Simulation summary

Q: What does r²SCAN give for RbTi3NbO9 (space group Pmn21)?
A: The hole effective mass along [100] is 3.2 mₑ and the hole effective mass along the b axis is 45 mₑ.

Q: What does r²SCAN give for rhombohedral LiDySe2 (space group R-3m)?
A: The m* of holes parallel to the (001) plane is 1.9 mₑ and the c-axis hole mass mh,c is 0.35 mₑ.

Task: estimate the r2SCAN+rVV10 result for orthorhombic Na4Sr3As4 (space group Immm).
Answer: hole effective mass along the b axis 0.25 mₑ, hole effective mass along [100] 0.73 mₑ and c-axis hole mass mh,c 1.9 mₑ

Q: What does r2SCAN+rVV10 give for RbZnSbBr6 (space group P312)?
A: The m* of holes parallel to the (001) plane is 13 mₑ and the c-axis hole mass mh,c is 14 mₑ.

Task: estimate the r2SCAN+rVV10 result for tetragonal CuBe2GaTe4 (space group I-42m).
Answer: m* of holes parallel to the (001) plane 0.38 mₑ and c-axis hole mass mh,c 0.47 mₑ

Task: estimate the r²SCAN result for monoclinic ordered Rb0.5K1.5CdPb (space group Pm).
Answer: hole mass mh at 5 degrees from [10−1] 0.42 mₑ, hole effective mass along the b axis 1.0 mₑ and hole mass mh at 6 degrees from [101] 2.7 mₑ

Task: estimate the r²SCAN result for monoclinic AuAsF6 (space group C2/c).
Answer: hole effective mass along the b axis 11 mₑ, hole mass mh at 11 degrees from [10−1] 12 mₑ and hole mass mh at 12 degrees from [101] 31 mₑ

Q: What does r2SCAN+rVV10 give for monoclinic LiBC2O4F2·2H2O (space group P2_1/c)?
A: The c-axis hole mass mh,c is 8.5 mₑ and the hole effective mass along the b axis is 21 mₑ.